{"compound": "NbSnTe4", "system": "2D sheet", "method": "DFT-PBEsol", "energy of formation [eV/atom]": -0.12}
{"compound": "SnReSe4", "space_group": "C2/m, no. 12", "method": "DFT-PBEsol", "remark": "doubtful: it includes the strain energy of another functional's geometry", "energy of formation [eV/atom]": -0.12}
{"compound": "ZnCuSn2O6", "space_group": "R3, no. 146", "method": "rMS-RPBEl", "remark": "doubtful: it includes the strain energy of another functional's geometry", "energy of formation [eV/atom]": -1.12}
{"compound": "Ca2ScNbO6", "space_group": "Fm-3m", "method": "LAK", "energy of formation [eV/atom]": -3.26}
{"compound": "Y4Hf3Ge3O18", "space_group": "Cm, no. 8", "method": "MACE-MPA-0 (machine-learned potential)", "energy of formation [eV/atom]": -2.99}
{"compound": "Pb4SbAsBr2", "space_group": "I-4m2, no. 119", "method": "DFT-r2SCAN", "energy of formation [eV/atom]": -0.46}
{"compound": "CdGa2SiO6", "space_group": "R3, no. 146", "method": "TPSS", "remark": "doubtful: it includes the strain energy of another functional's geometry", "energy of formation [eV/atom]": -1.88}
{"compound": "InGa4AlP6", "space_group": "Pmm2, no. 25", "method": "DFT-r2SCAN", "energy of formation [eV/atom]": -0.52}
{"compound": "MgCdPt3Si", "space_group": "R3m, no. 160", "method": "r²SCAN+D3(BJ)", "energy of formation [eV/atom]": -0.71}
{"compound": "In4NP2Sb", "space_group": "P3m1, no. 156", "system": "P3m1 ordering, 30% unlike pairs", "method": "DFT-HSE06", "remark": "doubtful: it includes the strain energy of another functional's geometry", "energy of formation [eV/atom]": 0.01}
{"compound": "Sr4Bi2Se", "space_group": "I4/mmm, no. 139", "method": "DFT-PBEsol", "energy of formation [eV/atom]": -1.12}
{"compound": "Hf2NbTe6", "space_group": "C2/m, no. 12", "method": "AM05", "remark": "doubtful: it includes the strain energy of another functional's geometry", "energy of formation [eV/atom]": -0.64}
{"compound": "rock-salt PuAs", "method": "DFT-PBEsol", "energy of formation [eV/atom]": -1.12}
{"compound": "Ca2LaAgSe4", "space_group": "Cmmm, no. 65", "method": "PET-OMAD-S (machine-learned potential)", "energy of formation [eV/atom]": -1.57}
{"compound": "MgLa3S", "space_group": "Pmmm, no. 47", "method": "optB86b-vdW", "energy of formation [eV/atom]": -0.79}
{"compound": "RuCo", "space_group": "Pmma, no. 51", "method": "PET-OMat-S (machine-learned potential)", "energy of formation [eV/atom]": 0.10}